We ran HSEsol on the Pd$_3$Ta$_2$ (110) surface (I4/mmm) (7.9 Å thick) and found that its calculated band gap is 0.0 eV. When a slab model of the (10-11) surface of LaMg$_2$As$_2$ (thickness ≈ 10 Å, indices referred to the ordered cell, Bi substituted for the outermost As) is calculated with HISS, the calculated band gap is 0.0 eV. When InBiO$_3$ (Pnma) is calculated with HSE06@PBE, the calculated band gap is 3.6 eV. We ran HSE06 on the (10-10) surface of MgHfAs2 (R-3m) (5.5 Å film) (remark: doubtful: the k-mesh, or the interpolation on it, may be too coarse) and found that its calculated band gap is 0.5 eV. We ran r²SCAN on the Zn$_2$CaRb$_2$Se$_4$ (010) surface (C2/m) (6.2 Å thick) and found that its calculated band gap is 1.0 eV. We ran HSE06 on Rh$_2$LaP$_2$ (P4/nmm) and found that its calculated band gap is 0.0 eV. We ran PBEsol on the AgPt$_2$Mg$_6$ (10-10) surface (P-3m1) (15.9 Å thick) and found that its calculated band gap is 0.0 eV. When orthorhombic SnCd$_2$O$_4$ is calculated with PBEsol, the calculated band gap is 0.5 eV. When SrV2O6 (C2/c) is calculated with vdW-DF2, the calculated band gap is 3.2 eV. When In3Ga3PAs5 (R3) is calculated with rSCAN (remark: doubtful: the gap is so narrow that the bands may be crossed or inverted), the calculated band gap is 0.1 eV. When CaSbSe$_2$F (P4/nmm) is calculated with mBEEF, the calculated band gap is 0.0 eV. When the ZnNi$_2$Sc (110) surface (P4/mmm) (6.6 Å thick) is calculated with LDA, the calculated band gap is 0.0 eV. When Ga$_7$Zn$_2$Ca$_2$Sr (R-3m) is calculated with HSE06, the calculated band gap is 0.0 eV. We ran HISS on the In$_2$Cu$_2$AgNi (11-20) surface (P3m1) (8.8 Å thick) and found that its calculated band gap is 0.0 eV. When BaScCuTe3 (Cmcm) is calculated with HSE06, the calculated band gap is 0.9 eV. When the (11-20) surface of ZnAl4As4Se (R3m) (8.0 Å film) is calculated with LDA, the calculated band gap is 1.3 eV. We ran r²SCAN on Mg2PdAu6 (C2/m) and found that its calculated band gap is 0.0 eV. We ran HSE06 on Al$_4$GaIn$_3$Sb$_7$As (Pm) and found that its calculated band gap is 0.7 eV. We ran HSE06 on Pt4I3Br9 (P1) and found that its calculated band gap is 1.5 eV. We ran r²SCAN on the PbMgS$_2$ (100) surface (C2/m) (5.6 Å thick) and found that its calculated band gap is 2.1 eV. We ran HSE06 on the (010) surface of V3Mo3Al (P-1) (11.3 Å film) and found that its calculated band gap is 0.0 eV. We ran HSE06 on a slab model of the (100) surface of Al$_4$YMg (~9 Å thick ({11-20} of the parent hexagonal lattice), outermost Mg replaced by Cd) and found that its calculated band gap is 0.0 eV. When InRuZrSc (P4mm) is calculated with HISS, the calculated band gap is 0.0 eV. We ran HSE06 on a slab model of the (100) surface of MoTa$_3$ (film thickness ~9 Å, {110}-oriented with respect to the parent cubic axes, W in place of the outermost Mo) and found that its calculated band gap is 0.0 eV. When the TiBa$_2$Se$_4$ (100) surface (I4/mmm) (9.8 Å thick) is calculated with HSE06, the calculated band gap is 0.9 eV. When the In$_2$Te (100) surface (Cmcm) (4.3 Å thick) is calculated with PBEsol, the calculated band gap is 0.0 eV. When L12 TaRh3 (Pm-3m) is calculated with r²SCAN+SOC, the calculated band gap is 0.0 eV. We ran PBEsol on MgBa$_2$As$_2$ (Cmc2$_1$) and found that its calculated band gap is 0.8 eV. We ran HSE06 on the (010) surface of CoPdNi3 (Cm) (5.1 Å film) and found that its calculated band gap is 0.0 eV. When a (110) film of ZrCu2In (about 9 Å thick, with Co for the outermost Cu) is calculated with HISS, the calculated band gap is 0.0 eV. When Bi$_3$Ga$_2$In (P2/m) is calculated with r²SCAN, the calculated band gap is 0.0 eV. When the In$_3$BAs$_2$Sb$_2$ (010) surface (Cm) (8.4 Å thick) is calculated with HSE06, the calculated band gap is 1.2 eV.